## amorphous HfO2 with 6.7 OH per nm², reaction O-[C3H9Si]* + HfCp(OMe)3 → O-Hf(C5H5)(OMe)2* + [C3H9Si]OMe (HfCp(OMe)3 = (cyclopentadienyl)trimethoxohafnium) at a full inhibitor layer of (dimethylamino)trimethylsilane (bound by SiMe3(NMe2) + H* → SiC3H9* + C2H7N; 2.5 per nm²), less one molecule per cell,, 1.19 nm² cell, gas at 10 Pa
transition-state theory on rev-vdW-DF2//r2SCAN+rVV10 results
remark: not checked against measurements; from a constrained structure, not a true saddle; one patch of a glass that a learned potential made; with estimated vibrations
log10 of the net rate per site in s⁻¹, ignoring competing reactions (150 °C): -7.9
log10 of the net rate per site in s⁻¹, ignoring competing reactions (250 °C): -7.6
log10 of the net rate per site in s⁻¹, ignoring competing reactions (350 °C): -7.4

## Ru(0001) (clean surface), bis(hexafluoroacetylacetonato)copper adsorbed, 1.57 nm² surface unit cell
transition-state theory on optB88-vdW//r2SCAN+rVV10 results
remark: not checked against measurements; crowded by its periodic images; the adsorbed molecule has a nearly broken bond
Arrhenius activation energy of molecular desorption (250 °C): 4.70 eV
log10 of the rate constant of molecular desorption in s⁻¹ (150 °C): -34.3
log10 of the rate constant of molecular desorption in s⁻¹ (250 °C): -23.6
log10 of the rate constant of molecular desorption in s⁻¹ (350 °C): -16.3
log10 of the rate constant of molecular desorption in s⁻¹ (450 °C): -11.1

## hydroxylated wurtzite ZnO(0001) (5.6 bridging OH/nm²), tricarbonyl(trimethylenemethane)ruthenium adsorbed on a full inhibitor layer of (dimethylamino)trimethylsilane (bound by SiMe3(NMe2) + H* → SiC3H9* + C2H7N; 2.8 per nm²), 1.44 nm² surface unit cell
transition-state theory on optB88-vdW//r2SCAN+rVV10 results
remark: not checked against measurements; the polar slab has an unscreened field; with estimated vibrations
log10 of the rate constant of molecular desorption in s⁻¹ (150 °C): 12.9

## TiN(100) (clean surface), reaction MoO2Br2 → MoO2Br* + Br* at a full inhibitor layer of acetylacetone (enol) (bound by Hacac → C5H7O2* + ½ H2; 3.4 per nm²), less one molecule per cell,, 1.78 nm² periodic slab, gas held at 10 Pa
transition-state theory on optB88-vdW//r2SCAN+rVV10 results
remark: not checked against measurements; from a constrained structure, not a true saddle; the adsorbed precursor is ionized, so this holds only at about one per cell; the top may be a constrained point on the way into the layer; with estimated vibrations
log10 of the net rate per site in s⁻¹, ignoring competing reactions (550 °C): 3.2

## bare Cu(111), reaction Si2Cl6 → Si2Cl5* + Cl* at a full inhibitor layer of aniline (bound by aniline → C6H6N* + ½ H2; 5.4 per nm²), less one molecule per cell,, 1.48 nm² cell
rev-vdW-DF2//r2SCAN+rVV10 results
remark: not checked against measurements; an unconfirmed saddle; the inhibitors move aside, over an unknown barrier
transition-state energy (relative to the separated reactants): 2.06 eV
activation barrier (from the adsorbed state): 2.37 eV
shift of the transition-state energy by the inhibitor (inhibited less uninhibited surface, each at its best site): 1.80 eV

## Ru(0001) surface covered by disordered RuO₂ with 3.8 OH/nm² (Ru native-oxide model), reaction O-H* + Hf(NMe2)4 → O-Hf(NMe2)3* + HNMe2 (Hf(NMe2)4 = tetrakis(dimethylamido)hafnium) at a full inhibitor layer of bis(dimethylamino)dimethylsilane (bound by SiMe2(NMe2)2 + H* → SiC4H12N* + C2H7N; 1.9 per nm²), less one molecule per cell,, 1.57 nm² surface unit cell
optB88-vdW//r2SCAN+rVV10 results
remark: not checked against measurements; from a constrained structure, not a true saddle; its electronic state is in doubt; one patch of a glass that a learned potential made; the products lie above the transition state
transition-state energy (relative to the separated reactants): -3.28 eV
shift of the transition-state energy by the inhibitor (inhibited less uninhibited surface, each at its best site): -0.06 eV

## bare cubic TaN(100), distorted, inhibitor layer of ethanol (bound by EtOH → C2H5O* + ½ H2), 1.54 nm² cell, 0.6 molecules per nm²
r2SCAN+rVV10 results
remark: its electronic state is in doubt
fraction of the surface covered by the molecules' van der Waals spheres: 0.12
diameter of the widest opening: 12.3 Å
mean height of the molecules' top atoms above the surface: 3.5 Å

## Pt(111) (clean surface), reaction Ru(tmm)(CO)3 → Ru(tmm)(CO)2* + CO* (Ru(tmm)(CO)3 = tricarbonyl(trimethylenemethane)ruthenium) at a full inhibitor layer of 3-hexyne (bound by hexyne → C6H9* + ½ H2; 3.0 per nm²), less one molecule per cell,, 1.67 nm² surface unit cell
rev-vdW-DF2//r2SCAN+rVV10 results
remark: not checked against measurements; the top may be a constrained point on the way into the layer
transition-state energy (relative to the separated reactants): -0.04 eV
shift of the transition-state energy by the inhibitor (inhibited less uninhibited surface, each at its best site): 2.96 eV